With DFT-HSE06, we obtain for Y3As2Bi (P-3m1) an average volume per atom of 26.6 Å³/atom.